With DFT-HSE06, we obtain for a neutral missing sulfur atom (site 4 of 6) in Cd₇S₆Se [R3m] (42-atom cell, chemical potentials of the pure elements) (remark: doubtful: it includes the strain energy of another functional's geometry) a defect formation energy of 3.07 eV. With MS-PBEl, we obtain for a neutral missing platinum atom (site 1 of 3) in Pt₅Cu [Cmmm] (Pt-rich limit, 36-atom supercell) (remark: doubtful: it includes the strain energy of another functional's geometry) a defect formation energy of 1.70 eV. With DFT-PBEsol, we obtain for a neutral missing strontium atom in Sr₃MgO [Pm-3m] (40-atom cell, chemical potentials of the pure elements) (remark: doubtful) a defect formation energy of 1.23 eV. With PET-OMat-S (machine-learned potential), we obtain for a neutral Se interstitial in Mg2Cd2SeTe3 [R3m] (32-atom cell, from the pure elements) a defect formation energy of 1.06 eV.